DFT results

Compound  Space group  System  Theory  Remark  Result
RbAgBr3  I4/m  -  r²SCAN  -  volume 31.4 Å³/atom
(11-20) Hf2Ni3CuAl2 surface  P3m1  10.2 Å film  HSE06  -  density of states within about 0.2 eV of the Fermi level 0.471 states/eV per atom
Mn3Al4  I4/mmm  Re substituting for Mn (8-fold site), 1 in 15  r2SCAN+rVV10  doubtful: it includes the strain energy of another functional's geometry  substitution energy -0.72 eV
RuNi3Si8  Fmmm  -  r2SCAN+SOC  -  density of states within about 0.4 eV of the Fermi level 0.204 states/eV per atom
Sc6Ga2O  Fm-3m  neutral Sc-on-Ga antisite, 36-atom cell, from the pure elements  r²SCAN  -  defect formation energy 2.25 eV
delta′-NbN  -  -  HSE06  -  density of states within about 0.4 eV of the Fermi level 0.146 states/eV per atom
(1 0 0) η-UO3 surface  -  10.4 Å film  PBEsol  -  electron affinity 5.32 eV
(0 1 0) AgZnGaS3 surface  Cm  3.8 Å film  HSE06  -  computed smallest direct gap 3.332 eV
Mo3Al2C  P4132  Na substituting for Mo, 1 in 12  PBEsol  -  substitution energy 2.24 eV
Ru7Ir5  P3m1  -  HISS  -  density of states within about 0.4 eV of the Fermi level 0.601 states/eV per atom
Sc2FePt  P4/mmm  -  PBEsol+DMFT  -  computed band gap 0.00 eV
PtPdAgGa  P4mm  -  HSE06  -  energy of formation -0.56 eV/atom